Simulation summary

With HSE, we obtain for In1 O3 Si1 [P-31m, #162] a volume of 13 Å^3/atom.
With r²SCAN, we obtain for Nb1 O6 Sn1 Sr2 [I4/m, #87] a ΔEf of -2.7 eV atom⁻¹.